Simulation summary

| Crystal | Case | Functional | Remark | ¹¹⁵In quadrupole coupling C_Q (eQV_zz/h) [MHz] |
|---|---|---|---|---|
| reduced-density amorphous InGaZnO4 (ρ = 5.24 g cm⁻³) | In atom (bonded to 5 O; 3.74 Å from the defect) at an O vacancy holding two H (charge +2; as one H on metal and a hydroxyl; the missing O was bonded to 2 Ga and 1 Zn; nearest metals Ga at 1.7 Å, Ga at 1.9 Å, In at 4.0 Å, Ga at 4.0 Å and Zn at 4.2 Å) | LAK on r²SCAN geometries | such values missed their lab check, which had only other elements; a learned potential made the glass | 140 |